{"compound": "tetragonal (P42/nmc) ZrO2 with Ce on 6.25% of the cation sites", "system": "clamped to the polar phase's (001) plane at -3% biaxial strain, in its own lowest orientation, one quasi-random Zr30Ce2O64 cell", "method": "r2SCAN+rVV10", "effective coordination number of Ce": 7.5, "mean bond length of Ce [Å]": 2.274, "effective coordination number of Zr": 6.6, "mean bond length of Zr [Å]": 2.142, "effective coordination number of O": 3.3, "mean bond length of O [Å]": 2.149}
{"compound": "Ce-doped monoclinic Hf₀.₅Zr₀.₅O₂ (P21/c) with 6.25% of cation sites substituted", "system": "coherent with the (001) plane of the polar phase at +1% biaxial strain, in its own most stable orientation, one SQS supercell (Hf₁₅Zr₁₅Ce₂O₆₄)", "method": "r2SCAN+rVV10", "effective coordination number of Ce": 6.7, "mean bond length of Ce [Å]": 2.258, "effective coordination number of Hf": 6.8, "mean bond length of Hf [Å]": 2.138, "effective coordination number of Zr": 6.8, "mean bond length of Zr [Å]": 2.152}
{"compound": "polar orthorhombic (Pca21) ZrO₂ with Ce on 12.5% of the cation sites", "system": "(001) growth plane, 0% biaxial strain, disorder represented by a single quasi-random Zr₂₈Ce₄O₆₄ supercell", "method": "r2SCAN+rVV10", "effective coordination number of Ce": 6.8, "mean bond length of Ce [Å]": 2.273, "effective coordination number of Zr": 6.7, "mean bond length of Zr [Å]": 2.150, "effective coordination number of O": 3.4, "mean bond length of O [Å]": 2.160}
{"compound": "polar orthorhombic (Pca21) HfO₂ with Ce on 6.25% of the cation sites", "system": "(111) growth plane, -3% biaxial strain, disorder represented by a single quasi-random Hf₃₀Ce₂O₆₄ supercell", "method": "r2SCAN+rVV10", "effective coordination number of Ce": 6.7, "mean bond length of Ce [Å]": 2.242, "effective coordination number of Hf": 6.8, "mean bond length of Hf [Å]": 2.111, "effective coordination number of O": 3.4, "mean bond length of O [Å]": 2.116}